DFT results

With PBEsol on HSE06 geometries, we obtain for Ag on Si's site in beta-Si3N4 (P63/m) (charge -2, spin 1/2, about Cs symmetry, nucleus: Si with 4 N at 1.66 to 1.75 Å, 3.13 Å from the atom with the most spin) (remark: the isotropic part lacks core polarization) an isotropic ²⁹Si hyperfine coupling a of 9.55 MHz and an axial ²⁹Si hyperfine coupling b (A∥ = a + 2b) of -1.35 MHz.